Computed values

pair of neutral Ta and Pb atoms in vacuum, classical trajectories on the repulsive branch of the lowest potential curve found, at the stated c.m. energy / scalar-relativistic r2SCAN (remark: not checked against measurements) / transport cross section at 100 eV: 5.95 Å² / transport cross section at 300 eV: 3.89 Å² / transport cross section at 1000 eV: 2.28 Å² / transport cross section at 3000 eV: 1.33 Å²
pair of neutral Re and Ir atoms in vacuum, classical trajectories on the repulsive branch of the lowest potential curve found, at the stated c.m. energy / scalar-relativistic ωB97M-V (remark: not checked against measurements) / transport cross section at 100 eV: 5.17 Å² / transport cross section at 300 eV: 3.58 Å² / transport cross section at 1000 eV: 2.19 Å² / transport cross section at 3000 eV: 1.30 Å²